First-principles data

compound & symmetry & case & functional & remark & result \\
\hline
Rh & No. 225 & decohesion at a (111) layer of arsenic atoms substituting for rhodium, 4.0 As atoms/nm² (1 per 4 primitive in-plane cells), charge-neutral supercell, cleavage plane between atomic layers 2.19 Å apart, As in the crystal prior to cleavage & r2SCAN meta-GGA & - & Bader charge of As 0.21 e; shortest As-Rh distance 2.689 Å; expansion normal to the sheet 0.04 Å \\
SiC & P63mc & As on Si's site at the triple Shockley stacking fault (5,3) on (0001), 4H polytype, Zhdanov numbers counted towards the Si face, charge +1 & r²SCAN (VASP) & - & Bader charge of As (on the site nearest the fault plane) 1.3 e; shortest As-C distance (on the site nearest the fault plane) 1.927 Å; displacement of As off its site (on the site nearest the fault plane) 0.00 Å; Bader charge of As (far from the fault) 1.3 e; shortest As-C distance (far from the fault) 1.923 Å; displacement of As off its site (far from the fault) 0.01 Å \\
CuAu-type As2GaIn & - & H–vacancy defect pair (H_{i}–V_{As}), In and Ga in alternate (001) planes (the real alloy is mostly random), charge 0, atom: As with 2 Ga at 2.41 to 2.49 Å and 2 In at 2.65 to 2.66 Å, 4.0 Å from the defect & r2SCAN meta-GGA & the vacancy's electrons may be shared out unevenly & Bader charge of As (ground state) -0.69 e; change in the Bader charge of As (from the perfect crystal) 0.00 e \\
Cu & No. 225 & As substituting for Cu at the unstable stacking fault for 1/6[11-2] slip on (111) & r2SCAN meta-GGA & - & Bader charge of As (on the site nearest the fault plane) -0.38 e; distance from As to its nearest atom (on the site nearest the fault plane) 2.506 Å; Bader charge of As (far from the fault) -0.38 e; distance from As to its nearest atom (far from the fault) 2.561 Å; relaxation volume (far from the fault) 5.1 Å³ \\
α-quartz O2Si & No. 154 & F–As defect pair (F_{O}–As_{Si}), charge 0, atom: As with 3 O at 1.75 to 1.79 Å, part of the defect & r2SCAN meta-GGA & - & Bader charge of As (ground state) 1.79 e \\
AlAs & No. 216 & As_Al at the (111) intrinsic stacking fault, charge state 0 & r2SCAN meta-GGA & - & Bader charge of As (on the site nearest the fault plane) 0.25 e; distance from As to its nearest atom (on the site nearest the fault plane) 2.607 Å; Bader charge of As (far from the fault) 0.25 e; distance from As to its nearest atom (far from the fault) 2.604 Å; relaxation volume (far from the fault) 9.2 Å³ \\
AsGa & - & H–Si defect pair (H_{i}–Si_{Ga}), charge 0, atom: As with 1 Si at 2.39 Å and 3 Ga at 2.46 to 2.47 Å, 2.4 Å from the defect & r2SCAN meta-GGA & - & Bader charge of As (ground state) -0.76 e; change in the Bader charge of As (from the perfect crystal) -0.09 e \\
Au & Fm-3m & As on Au's site at the coherent twin boundary on (111) & r²SCAN (VASP) & - & Bader charge of As (on the site nearest the fault plane) 0.2 e; shortest As-Au distance (on the site nearest the fault plane) 2.929 Å; displacement of As off its site (on the site nearest the fault plane) 0.00 Å; Bader charge of As (far from the fault) 0.2 e; shortest As-Au distance (far from the fault) 2.923 Å; displacement of As off its site (far from the fault) 0.00 Å \\
clean NiAl(110) surface & - & As atom (in AsH; bonded to H, and to 2 Ni and 2 Al of the surface) of reacted AsH3 (split into AsH (on Al and Ni) and 2 × H (on Ni)), areal coverage of 1.08 per square nanometer & r²SCAN on r²SCAN+rVV10 geometries & other products may be lower & Bader charge of As (ground state) -0.74 e; Bader charge of As (with the core hole, counting its charge) -0.78 e; adsorbate's gain of Bader electrons with the core hole (which overstates the charge transfer) 0.89 \\
InN & No. 186 & As substituting for In at the I2 intrinsic stacking fault on (0001), charge state 0 & r2SCAN meta-GGA & the charge may not stay on the guest & Bader charge of As (on the site nearest the fault plane) 2.11 e; distance from As to its nearest atom (on the site nearest the fault plane) 1.858 Å; Bader charge of As (far from the fault) 2.12 e; distance from As to its nearest atom (far from the fault) 1.856 Å; relaxation volume (far from the fault) -4.0 Å³ \\
sapphire (Al2O3) & - & As at the O position (As_{O}), charge -1, atom: As with 4 Al at 2.13 to 2.21 Å, part of the defect & r2SCAN meta-GGA & - & Bader charge of As (ground state) -2.06 e \\
GaN & No. 186 & As_Ga at the (0001) extrinsic stacking fault, charge state 0 & r2SCAN meta-GGA & - & Bader charge of As (on the site nearest the fault plane) 1.31 e; distance from As to its nearest atom (on the site nearest the fault plane) 2.005 Å; Bader charge of As (far from the fault) 1.35 e; distance from As to its nearest atom (far from the fault) 1.947 Å; relaxation volume (far from the fault) 6.3 Å³ \\
Ru & Fm-3m & As on Ru's site at the intrinsic stacking fault on (111) & r²SCAN (VASP) & - & Bader charge of As (on the site nearest the fault plane) -0.1 e; shortest As-Ru distance (on the site nearest the fault plane) 2.688 Å; displacement of As off its site (on the site nearest the fault plane) 0.06 Å; Bader charge of As (far from the fault) -0.2 e; shortest As-Ru distance (far from the fault) 2.726 Å; displacement of As off its site (far from the fault) 0.00 Å \\